{"compound": "hexagonal Ba3Ir(CN)3", "space_group": "No. 176", "method": "r²SCAN+rVV10", "density [g/cm³]": 5.33, "energy above competing phases [meV/atom]": -109, "cohesive energy [eV/atom]": 5.96}
{"compound": "orthorhombic BiIn2S4", "space_group": "No. 74", "method": "HSE06 hybrid DFT", "calculated band gap [eV]": 0.00}
{"compound": "alpha-strontium orthophosphate", "space_group": "No. 166", "method": "r²SCAN+U ΔSCF, scaled to measurement", "estimated energy of Ce³⁺'s lowest 4f-5d absorption [eV]": 4.33}
{"compound": "tetragonal hafnium titanate (HfTiO4)", "space_group": "No. 113", "method": "r2SCAN meta-GGA", "volume [Å³/atom]": 11.5}
{"compound": "tetragonal aluminium arsenate (AlAsO4)", "space_group": "No. 82", "system": "(1 0 1) slab", "method": "r2SCAN meta-GGA", "remark": "may be polar", "surface energy [J/m2]": 1.27}
{"compound": "orthorhombic Fe3Pd13", "space_group": "No. 38", "method": "r2SCAN meta-GGA", "shear modulus [GPa]": 61, "Young's modulus [GPa]": 164}
{"compound": "monoclinic Ca2LaTaO6", "space_group": "No. 4", "method": "r2SCAN meta-GGA", "net magnetic moment [μB/atom]": 0.00}
{"compound": "monoclinic V2Cr2C3", "space_group": "No. 12", "method": "DFT (PBEsol)", "bulk modulus [GPa]": 240}
{"compound": "tetragonal RaCo2V2O8", "space_group": "No. 142", "method": "r²SCAN+U", "largest atomic moment [μB]": 2.60, "magnetisation [T]": 0.00, "lead of parallel spins over the best other order [meV per magnetic atom]": -11}
{"compound": "(0 1 0) triclinic Mn4Ru3Ga2 surface", "space_group": "No. 2", "method": "r2SCAN meta-GGA", "surface energy [J/m2]": 1.84}
{"compound": "(1 1 2) tetragonal Fe3Co4Ge surface", "space_group": "No. 123", "method": "r2SCAN meta-GGA", "surface energy [J/m2]": 2.34}
{"compound": "Zr6Cu7Zn16", "space_group": "Fm-3m", "method": "RPBE", "remark": "−3.16 eV on another face", "adsorption energy of N by RPBE [eV]": -0.77}
{"compound": "(10-11) rhombohedral Na6PdSn2 surface", "space_group": "No. 166", "method": "DFT-LDA", "work function [eV]": 2.81}
{"compound": "Cu7Au5", "space_group": "C2/m", "method": "r2SCAN meta-GGA", "volume [Å³/atom]": 14.1}
{"compound": "tetragonal LaCr4Al8", "space_group": "No. 139", "method": "r2SCAN meta-GGA", "density [g/cm³]": 4.27, "energy above competing phases [meV/atom]": 9, "cohesive energy [eV/atom]": 3.88, "states at Fermi level [per eV per atom]": 0.27}
{"compound": "hcp magnesium metal", "space_group": "No. 194", "method": "r2SCAN meta-GGA", "bulk modulus [GPa]": 40, "measured": "bulk modulus = 34.6 GPa (hexagonal, single crystal, from elastic constants)"}